DFT results

Calculations on Co$_2$CdZnO$_4$ in Cm, #8 with DFT (PBEsol) (remark: not the ground state; doubtful: it includes the strain energy of another functional's geometry) yield an E$_f$ of -0.88 eV/atom. Calculations on Sn$_3$SiGe$_4$ in P3m1, #156 with PET-MAD-S 1.6 (machine-learned potential) yield an E$_f$ of 0.07 eV/atom. With DFT (PBEsol), we obtain for a 2D slab of zirconium nitride chloride (uniaxial strain of +1.5% in the sheet plane, transverse to the shortest primitive vector, no Poisson relaxation) an electron affinity χ of 4.79 eV. With DFT (PBE), we obtain for Mg$_2$In$_2$O$_5$ in P6$_3$/mmc, #194 (+2% biaxial strain parallel to (11-20), zero out-of-plane strain) an elastic strain energy of 8.060 meV/atom and an avg. in-plane stress (+ = tension) of 4.948 GPa.